DFT results

- Ir14Ni (P4_2/mnm, No. 136), (101) surface plane, spin-restricted: r²SCAN (remark: perhaps lowered by a distortion) surface energy γ 1.65 J/m^2
- SnRhMg3 (Cmcm, No. 63), (132) surface plane: PBEsol surface energy γ 1.03 J/m^2
- Zr8In4CN3 (P-3m1), (10-10) surface: r²SCAN surface energy γ 1.54 J/m^2
- CoTc3 (P6_3/mmc, No. 194), (0001) surface plane: r²SCAN surface energy γ 2.62 J/m^2
- GaFe12Si3 (R-3m, No. 166), (0001) surface plane: r²SCAN surface energy γ 2.21 J/m^2
- Cu2Rh (P-3m1, No. 164), (01-12) surface plane: r²SCAN surface energy γ 1.98 J/m^2
- Ni3YSi2 (C2/m, No. 12), (11-3) surface plane: r²SCAN surface energy γ 1.72 J/m^2
- WTaSi4 (P4/mmm, No. 123), (110) surface plane: r²SCAN surface energy γ 2.40 J/m^2
- 1:2 ordered perovskite Nb2CaBa3O9, (01-12) surface plane: r²SCAN (remark: may be polar) surface energy γ 1.34 J/m^2
- In5Rh2Sc4 (P2/m, No. 10), (001) surface plane: r²SCAN surface energy γ 1.04 J/m^2
- Mo2SrNaO6 (P4/mmm, No. 123), (110) surface plane: r2SCAN+rVV10 surface energy γ 1.41 J/m^2
- Ta2TiC2 (C2/c, No. 15), (131) surface plane: r²SCAN surface energy γ 2.24 J/m^2
- Sc3RhO6 (R-3), (11-20) surface: r²SCAN (remark: may be polar) surface energy γ 1.74 J/m^2
- Ba5Ru2O11 (C2/c, No. 15), (010) surface plane: r²SCAN surface energy γ 0.80 J/m^2
- LaB6 (Pm-3m, No. 221), (111) surface plane: r²SCAN surface energy γ 1.63 J/m^2
- Ni5Li3O10 (P1, No. 1), (10-3) surface plane: r2SCAN+U (remark: may be polar) surface energy γ 0.89 J/m^2
- HfIn16Pb7O40 (Fmm2, No. 42), (100) surface plane: r²SCAN surface energy γ 0.84 J/m^2
- Al3NiHf2 (R-3m, No. 166), (11-23) surface plane: r²SCAN surface energy γ 2.03 J/m^2
- Y3Cu11 (Immm), (031) surface: r²SCAN surface energy γ 1.44 J/m^2
- Ga2Hf (I4_1/amd, No. 141), (001) surface plane: r²SCAN surface energy γ 1.41 J/m^2
- TaZr3O (Pm-3m, No. 221), (310) surface plane: r²SCAN surface energy γ 1.99 J/m^2
- Pd7B3 (P6_3mc, No. 186), (21-31) surface plane: PBEsol surface energy γ 1.81 J/m^2
- SrSiP2 (C2/c, No. 15), (11-2) surface plane: r²SCAN surface energy γ 0.76 J/m^2
- Mn2Fe3 (C2/c), (010) surface: r²SCAN surface energy γ 2.04 J/m^2
- NbAs (I4_1md, No. 109), (105) surface plane: r2SCAN+rVV10 surface energy γ 2.27 J/m^2
- CsSb2F7 (C2/c, No. 15), (010) surface plane: r2SCAN+rVV10 surface energy γ 0.26 J/m^2
- Ta7Rh8Sr16SbO48 (I4/m, No. 87), (101) surface plane: r²SCAN (remark: may be polar) surface energy γ 1.70 J/m^2
- In5Ge (Cmmm, No. 65), (010) surface plane: r²SCAN surface energy γ 0.27 J/m^2
- InMgCuTe3 (I-42d, No. 122), (106) surface plane: r²SCAN surface energy γ 0.40 J/m^2
- GaRh4Sc3 (R-3m, No. 166), (01-15) surface plane: r²SCAN surface energy γ 1.93 J/m^2
- Tl2Te3 (C2/c), (10-1) surface: r²SCAN surface energy γ 0.16 J/m^2
- FeCuO3 (R-3, No. 148), (01-12) surface plane: r2SCAN+U+rVV10 surface energy γ 1.34 J/m^2